First-principles data

r²SCAN ΔSCF on r²SCAN+rVV10 geometries predicts that an F atom (bonded to Hf of the surface; F-surface Hf 1.97 Å) of reacted NF3 (split into NO (with O from the slab, on O) and 3 × F (on Hf)) on hydroxylated monoclinic HfO₂(001) surface (7.6 bridging OH/nm²) (θ = 0.95 nm⁻²) (remark: its lab check passed, but had no case like this; other products may be lower) has a core-level F 1s binding energy (from the vacuum level of the adsorbate-free surface, calibrated to one measured line) of 688.60 eV. DFT-PBEsol gives the band of the bend of NH bonded to three Al (the lower in wavenumber of 2 such; one mode per cell) at the reacting site before the step N-H* + MoO2Cl2 → N-MoO2Cl* + HCl on saturated AlN(101̄0) with one Al–NH₂ bond per topmost Al and one N–H bond per topmost N (cell covering 0.9 square nanometres) (remark: not checked against measurements) an infrared intensity (per cell, field normal to the surface) of 0.4 km/mol. DFT (LDA) predicts that monoclinic (P21/c) HfO2 with S on 3.12% of the anion sites (stress-free, Hf32O62S2 cell) (remark: not checked against measurements) has an energy relative to the polar Pca21 phase of -55.7 meV per formula unit. DFT-r2SCAN gives an O atom (bonded to 2 In and 2 Ga; 3.16 Å from the defect) at an O vacancy holding one H (charge +1; as H on metal; the missing O was bonded to 3 Ga; nearest metals Ga at 1.6 Å, Ga at 2.8 Å, Ga at 2.9 Å, In at 3.1 Å and Ga at 3.5 Å) in amorphous oxide of In and Ga in the atomic ratio 1:2 (remark: not checked against measurements; a learned potential made the glass; without the cell's charged background, about 0.2 eV higher per unit of positive charge; with the core hole its sign may differ) an initial-state O 1s binding-energy shift (relative to its element's mean in the defect-free film) of 0.22 eV and an initial-state O 1s binding-energy shift (relative to the same atom without the defect) of -0.11 eV. binary-encounter-Bethe (BEB) theory on Hartree-Fock orbitals with an ωB97M-V threshold gives gaseous ZnMe(vinyl) (name: methyl(vinyl)zinc) (remark: this method missed its lab check) a peak total electron-impact ionization cross section of 10.8 Å². rev-vdW-DF2 gives the band of the symmetric C-H stretch of CH3 bonded to Si (3 modes per cell) at the reacting site before the step O-SiMe3* + InMe3 → O-InMe2* + SiMe4 (earlier: SiMe3(NMe2) binds at O-H and loses NMe2 as HNMe2) on SiO₂(101) (α-cristobalite, 4.9 single silanols/nm²) (cell covering 1.6 square nanometres) (remark: such values missed their lab check in r2SCAN+rVV10) a harmonic wavenumber (intensity-weighted mean) of 2931 cm-1. DFT-r2SCAN gives cubic ZnS (F-43m) doped with Ga on 1.56% of the Zn sites (4.0×10²⁰ cm⁻³) (regularly spaced neutral dopants, constrained to the pristine r2SCAN cell, no SO coupling) (remark: not checked against measurements; the conduction band edge is ill-defined) a shift on doping of the lowest level into which the conduction band edge splits (majority spin) of -0.378 eV, a spectral weight of the lowest level into which the conduction band edge splits (majority spin) of 38 %, a shift on doping of the second-lowest level into which the conduction band edge splits (majority spin) of 0.166 eV and a spectral weight of the second-lowest level into which the conduction band edge splits (majority spin) of 61 %. LAK on r²SCAN geometries predicts that an O atom (bonded to 2 Ga and 1 Zn at 1.83 to 2.02 Å) in amorphous oxide of Ga and Zn in the atomic ratio 5:1 (pristine structure from quench run 7) (remark: such values missed their lab check; a learned potential made the glass) has a quadrupole coupling C_Q of ¹⁷O of 4.85 MHz. LC-ωPBE-D3(BJ)/SMD//B3LYP-D4 gives the oxidation of the Si–H bond in the silicon cluster model Si(SiH₃)(OH)₂–H by aqueous H₂SO₅ (stepwise oxidation mechanism, with 3 additional explicit waters, etchant as a preformed complex at 1 M) (remark: this method missed its lab check) a Gibbs energy barrier at 25 °C (largest rise from the reactants or any minimum reached first) of 107.8 kJ/mol and a log10 of the Eyring rate per bond in s⁻¹ (25 °C, 1 mol/L of preassociated etchant) of -6.1. transition-state theory with Eckart tunneling on r²SCAN-D4//ωB97X-D3(BJ) predicts that the gas-phase abstraction Ti(CH3)2Cp2 + O → Ti(CH2)(CH3)Cp2 + OH (remark: not checked against measurements) has a log10 of the rate constant in cm³ molecule⁻¹ s⁻¹ (100 °C, high-pressure limit) of -9.2, a log10 of the rate constant in cm³ molecule⁻¹ s⁻¹ (200 °C, high-pressure limit) of -9.2, a log10 of the rate constant in cm³ molecule⁻¹ s⁻¹ (300 °C, high-pressure limit) of -9.2 and a log10 of the rate constant in cm³ molecule⁻¹ s⁻¹ (400 °C, high-pressure limit) of -9.2. ωB97M-V/SMD//B3LYP-D4 predicts that the intermediate that forms as HCl cleaves the Sn–O bond of an aqueous SnF₃-OSn(OH)₃ cluster representing SnO₂ (3 further explicit waters, etchant at 1 mol/L, its parts already together, a path on which the metal first binds the new group; at this point: with the bond whole and a new group other than water on the metal) has a Sn-O Wiberg bond order (bond to the leaving group) of 0.42, an intrinsic atomic orbital charge on the central Sn of 1.96 e, an intrinsic atomic orbital charge on the leaving O of -0.85 e and a Sn-Cl Wiberg bond order (new bond) of 0.71. PBEsol on HSE06 geometries predicts that the nitrogen-iron pair (Nᵢ–Fe_{Ga}) in wurtzite GaN (No. 186) (charge +1, spin 5/2, about C1 symmetry, nucleus: Ga with 4 N at 1.90 to 2.01 Å, 3.47 Å from the atom with the most spin) (remark: a state with opposed spins is lower; not HSE06's ground state; the isotropic part lacks core polarization) has an isotropic ⁶⁹Ga hyperfine coupling a of 30.2 MHz and an axial ⁶⁹Ga hyperfine coupling b (A∥ = a + 2b) of 4.98 MHz. DFT-r2SCAN gives a Zn atom (bonded to 4 O; 3.71 Å from the defect) at an O vacancy with one H 2.4 Å away (charge -1; as H on metal; the missing O was bonded to 2 In, 1 Ga and 1 Zn; the metals nearest to the vacant site are In at 1.5 Å, In at 1.8 Å, Zn at 2.6 Å, Ga at 2.9 Å and Zn at 3.7 Å) in amorphous mixed oxide of indium, gallium and zinc in the atomic proportions 5:1:3 (remark: such values missed their lab check; a learned potential made the glass; it may ionize in a larger cell; metals trap two of the electrons, and in HSE06 such forms are almost never as stable as charge +1) a quadrupole coupling C_Q of ⁶⁷Zn of -12.7 MHz and a field-gradient asymmetry η of 0.28. DFT-r2SCAN gives an O atom (bonded to 3 Ga; 3.00 Å from the defect) at interstitial H (charge -1; as H on metal; nearest metals Ga at 1.7 Å, Ga at 1.9 Å, Ga at 2.8 Å, Ga at 3.2 Å and Ga at 3.3 Å) in Ga₂O₃ (amorphous) (remark: such values missed their lab check; a learned potential made the glass; usually not the lowest form at this charge) a quadrupole coupling C_Q of ¹⁷O of 5.84 MHz and a field-gradient asymmetry η of 0.14. harmonic transition-state theory on RPBE//rev-vdW-DF2 gives the reaction Rh(acac)(cod)* → Rh(cod)* + acac* on Rh(111) precovered with 11.4 Al per nm² (1.57 nm² cell, acac: acetylacetonate, cod: 1,5-cyclooctadiene) (remark: a bond is so stretched that an adsorbate may be little more than its pieces; the layer has a lower arrangement that the search missed; the search may have missed a lower arrangement of the layer; may be too fast, as any rise to the separated fragments isn't counted) a log10 of the forward rate constant in s⁻¹ (200 °C) of 13.0, a log10 of the forward rate constant in s⁻¹ (300 °C) of 13.0 and a log10 of the forward rate constant in s⁻¹ (400 °C) of 13.0. harmonic transition-state theory on rev-vdW-DF2 gives the reaction Zr(CH3O)(MeCp)2(CH3)* + H* → Zr(CH3O)(MeCp)(CH3)* + MeCpH* on Al-terminated D023-ZrAl3(110) (MeCpH: 1-methylcyclopentadiene) (remark: this method missed its lab check on barriers; the path may rise further; only an estimate, as no saddle converged) a log10 of the forward rate constant in s⁻¹ (200 °C, per site at unit coverages) of -2.7, a log10 of the forward rate constant in s⁻¹ (300 °C, per site at unit coverages) of 0.1, a log10 of the forward rate constant in s⁻¹ (400 °C, per site at unit coverages) of 2.1 and a log10 of the backward rate constant in s⁻¹ (300 °C, per site at unit coverages) of -2.7. DFT-PBEsol predicts that perovskite KTaO₃ with 1 K replaced by Na in a supercell of 8 formula units (stress-free, space group Pm-3m, pseudocubic axes a ≤ b ≤ c) (remark: not checked against measurements) has a lattice constant a of 3.982 Å, a lattice constant b of 3.982 Å, a lattice constant c of 3.982 Å, a volume per formula unit of 63.13 Å³ and a mean bond angle at the anions that join octahedra of 179.6 degrees. DD-r²SCAN predicts that the sulfur-germanium pair (S_{C}–Ge_{Si}) in 4H-SiC (No. 186) (hexagonal-site C plus hexagonal-site Si, spin moment 0 μB at q = +2, 1 μB at q = +1) (remark: the pair isn't bound at some charges; such values missed their lab check) has a relaxation energy (charge +2, from the geometry of charge +1) of 0.74 eV, a Huang Rhys factor (charge +2, from the geometry of charge +1) of 13, an effective phonon energy (charge +2, along the +2/+1 configuration coordinate) of 54 meV, an effective phonon energy (charge +1, along the +2/+1 configuration coordinate) of 45 meV and an emission width at 0 K (hole capture at charge +1) of 0.52 eV. rev-vdW-DF2//r²SCAN+rVV10 predicts that the reaction Zr(NMe2)4 → Zr(NMe2)3* + NMe2* (dissociative adsorption) on clean anatase-TiO₂(101) (calculated in a cell of 1.16 square nanometers) (remark: r2SCAN+rVV10 missed its lab check on barriers; a higher saddle may lie on the way; crowded by its periodic images; the saddle covers only a later part of the step; the saddle covers only part of the step) has a reverse barrier of 0.03 eV. RPBE//r²SCAN+rVV10 predicts that the reaction H* + H* → H2(g) (recombinative desorption) at two top atoms that face each other across a trough (Si-H and Ge-H) on hydrogen-passivated silicon (110) surface (cell cross-section 1.25 nm² parallel to the surface) (remark: not checked against measurements) has a reaction energy (to the separated products) of 1.73 eV, a reaction energy (to the adsorbed products, before desorption) of 1.74 eV and a desorption energy of the gaseous product of 0.00 eV. DFT-r2SCAN predicts that a Ga atom (bonded to 5 O; 2.37 Å from the defect) at interstitial H (charge +1; as a hydroxyl; nearest metals Ga at 2.4 Å, In at 2.6 Å, Ga at 2.7 Å, In at 2.7 Å and Ga at 2.8 Å) in amorphous In-Ga oxide (In:Ga = 2:1) (remark: not checked against measurements; a learned potential made the glass; without the cell's charged background, about 0.2 eV higher per unit of positive charge; with the core hole its sign may differ) has an initial-state Ga 1s binding-energy shift (relative to its element's mean in the defect-free film) of 0.18 eV and an initial-state Ga 1s binding-energy shift (relative to the same atom without the defect) of 0.34 eV. r²SCAN-D4//ωB97X-D3(BJ) gives the gas-phase dissociative electron attachment e⁻ + ZrH(iPr)3 → Zr(iPr)3 + H⁻ (remark: not checked against measurements) a thermochemical threshold energy at 0 K of 2.49 eV. harmonic transition-state theory on r²SCAN+rVV10//rev-vdW-DF2 gives the reaction Mo((CH₃)₃CN)2Cl₂* → Mo((CH₃)₃CN)Cl₂* + (CH₃)₃CN* on Mo(110) precovered with 11.4 O per nm² (1.75 nm² of surface per periodic cell) (remark: the same calculation in rev-vdW-DF2 missed its lab check on clean surfaces' barriers; the layer rearranges into a higher form than its reference, and a lower one may exist; it may split as it lands; the layer has a lower arrangement that the search missed; may be too fast, as any rise to the separated fragments isn't counted) a log10 of the forward rate constant in s⁻¹ (200 °C) of 2.0, a log10 of the forward rate constant in s⁻¹ (300 °C) of 4.0 and a log10 of the forward rate constant in s⁻¹ (400 °C) of 5.5. r²SCAN + T-matrix and Boltzmann transport gives a sodium substitutional on boron in cubic BAs (1×10²⁰ cm⁻³ defects in the -2 charge state, Na displaced on relaxation into an interstitial–vacancy-like pair, without phonon–carrier scattering) (remark: this method missed its lab check on dopants that give free carriers) a lattice thermal conductivity at 200 K of 131 W/(m K), a lattice thermal conductivity at 400 K of 80.1 W/(m K) and a lattice thermal conductivity at 600 K of 63.6 W/(m K). binary-encounter-Bethe (BEB) theory on G0W0 levels//ωB97X-D3(BJ) gives gaseous PdMe (name: methylpalladium) (remark: not checked against measurements) a total electron-impact ionization cross section at 50 eV of 10.7 Å², a total electron-impact ionization cross section at 70 eV of 11.1 Å², a total electron-impact ionization cross section at 100 eV of 10.8 Å², a total electron-impact ionization cross section at 200 eV of 8.76 Å², a total electron-impact ionization cross section at 500 eV of 5.26 Å² and a total electron-impact ionization cross section at 1000 eV of 3.22 Å². LAK on r²SCAN geometries gives an O atom (bonded to 1 Ga and 3 Zn; 3.29 Å from the defect) at interstitial H (charge +1; as a hydroxyl; nearest metals Zn at 2.3 Å, Zn at 2.4 Å, Ga at 2.5 Å, Zn at 2.5 Å and Zn at 2.5 Å) in amorphous oxide of Ga and Zn in the atomic ratio 1:2 (remark: such values missed their lab check; a learned potential made the glass) a quadrupole coupling C_Q of ¹⁷O of -2.55 MHz. r²SCAN+rVV10 predicts that a surface Ir atom (bonded to 9 Ir, and to F of the adsorbate; 1.2 Å below the adsorbate-free surface's top heavy atom; one of 2 alike) beside intact adsorbed TiF4 on p(2×2)-O/Ir(111) (0.25 ML, fcc hollow) (θ = 0.98 nm⁻²) (remark: partly dissociated, with a bond stretched by over 18%; a bond of the surface opens) has a shortest bond length Ir-Ir of 2.66 Å, a longest bond length Ir-Ir of 2.75 Å and a bond length Ir-F (to the adsorbate) of 2.06 Å. rev-vdW-DF2 gives atomic Cl on the (100) facet of CoSi terminated by both Co and Si, precovered with 3.4 CO per square nanometre (1.17 nm² of surface per periodic cell) (remark: this method missed its lab check on clean surfaces) an adsorption energy (negative if bound) of -3.53 eV and a change in adsorption energy from the clean surface (positive if weaker) of -0.08 eV. RPBE//r²SCAN+rVV10 gives the etch reaction ZnCl2(s) + 2 HI(g) → ZnI2(g) + 2 HCl(g) of periodic bulk crystal of ZnCl₂ (Pna21) (remark: only r2SCAN+rVV10 has a lab check's verdict) an overall reaction energy per atom removed of -0.08 eV. r²SCAN + one-dimensional multiphonon theory with HSE06 coupling predicts that a vacancy of N next to interstitial H in beta-Si3N4 (P63/m) (on the N site with 3 Si neighbours at a mean 1.73 Å, net spin 1 μB at charge +1 and 0 μB at charge 0, in a metastable form at charge 0) (remark: one charge is never the lowest (negative U); a lower electronic state was found; such values missed their lab check badly, and real capture can be far faster) has a direct multiphonon capture cross-section at 300 K (hole capture at charge 0) of 2.8e-17 cm². LC-ωPBE-D3(BJ)/SMD//B3LYP-D4 predicts that the aqueous cleavage of the In-N bond of In(OH)2(H2O)-NH2 (a cluster model of InN) by HBr (3 further explicit waters, etchant at 1 mol/L, its parts already together, a path on which the metal first binds the new group) (remark: this method missed its lab check; includes the metal's uptake of water; the metal may hold too few waters) has a Gibbs energy of the reactant complex relative to the separated reactants (25 °C) of -56.5 kJ/mol, a Gibbs energy of the intermediate relative to the separated reactants (with the bond whole and a new group other than water on the metal, 25 °C) of -70.2 kJ/mol and a Gibbs energy of the product complex relative to the separated reactants (25 °C) of -51.6 kJ/mol. DD-r²SCAN gives a substitutional zinc dopant in cubic diamond (C) (net magnetization 1 μB (q = -1), 0 μB (q = -2)) (remark: such values missed their lab check) a vertical emission energy if radiative (electron capture at charge -1) of 2.27 eV, a vertical photoionization energy (electron release from charge -2) of 2.60 eV, a vertical emission energy if radiative (hole capture at charge -2) of 2.99 eV and a vertical photoionization energy (hole release from charge -1) of 3.31 eV.